Simulation summary

LiTl2AsS4 (space group Fddd, #70) / r2SCAN+rVV10 / formation energy relative to the convex hull: 71 meV/atom / cohesive energy Ec: 3.21 eV per atom / density: 4.96 g cm⁻³ / formation energy with SOC: -0.455 eV per atom
α-Al2O3 (space group R-3c, #167), missing aluminum atom neighboring a nitrogen-for-oxygen substitution / DFT-HSE06 (remark: N_O–v_Al(+1) can rearrange into a lower defect; N_O–v_Al can rearrange into a lower defect) / magnetic moment (q = +1): 1 μB